Simulation summary

r²SCAN+D3(BJ)-ATM run on WMoS3Se (Pmc21, orthorhombic), two-dimensional crystal, N = 3 layers (remark: doubtful) finished: ionization potential (IP) = 5.8 eV
PBEsol run on Sc2HfSiO7 (Cm, monoclinic) finished: average high-frequency dielectric constant = 3.844, directionally averaged long-wavelength refractive index = 1.961
LDA run on Sc4In3AlN8 (Pm, monoclinic), neutral V_N (next to 2 Al, 3 In and 1 Sc), 32-atom host supercell, chemical potentials taken from the elemental phases (remark: doubtful: it includes the strain energy of another functional's geometry) finished: energy of formation = 2.5 eV
r²SCAN run on GaB4As5 (Imm2, orthorhombic), (100) slab, 6.9-Å-thick slab finished: electron affinity χ = 4.6 eV
optB86b-vdW run on BaMgCu2 (P63/mmc), Mn substituting for Cu, 1 in 16 (remark: doubtful: it includes the strain energy of another functional's geometry) finished: substitution energy E_sub = 1.4 eV
r²SCAN run on Cd2SSe (I41/amd, tetragonal), neutral V_Cd, 32-atom host supercell, chemical potentials taken from the elemental phases finished: energy of formation = 2.9 eV
HSE06 run on Ga4Al2P3As3 (Pm, monoclinic), Sn_Al (next to 2 As and 2 P), substitution level 1/4 (remark: doubtful: it includes the strain energy of another functional's geometry) finished: substitution energy E_sub = 2.3 eV
PBEsol+SOC run on plutonium trichloride (PuCl3) (P63/m, hexagonal) (remark: doubtful) finished: electronic density of states near the Fermi level (within about 0.4 eV) = 1.446 states/eV per atom